{"compound": "hexagonal Hf3NiCu2Ga3", "space_group": "P-62m, hexagonal", "method": "r2SCAN meta-GGA", "K0 [GPa]": 152}
{"compound": "tetragonal PaAsTe", "space_group": "P4/nmm, tetragonal", "method": "r2SCAN+rVV10", "K0 [GPa]": 80}
{"compound": "RbTl3(CO3)Cl2", "space_group": "Pm", "method": "r2SCAN+rVV10", "K0 [GPa]": 24}
{"compound": "tetragonal Li4Hf4Os3", "space_group": "I4/mmm, tetragonal", "method": "r2SCAN meta-GGA", "K0 [GPa]": 60}